{"compound": "ZrTiGe2Si2", "space_group": "#5", "method": "DFT (PBEsol)", "volume [A^3/atom]": 16}